Calculations on a (041)-oriented MnPd7 surface (No. 65) (MnPd7-terminated, with MnPd7 beneath) with r2SCAN yield a surface relaxation Δz of the outer Pd atoms (relative to the slab center, outward positive) of -0.02 Å and a surface relaxation Δz of the outer Mn atoms (relative to the slab center, outward positive) of -0.06 Å.
Calculations on a (20-1)-oriented Ga4NbO8 surface (No. 12) (O-terminated, with Ga beneath) with r2SCAN yield a surface relaxation Δz of the outer O atoms (relative to the slab center, outward positive) of -0.01 Å.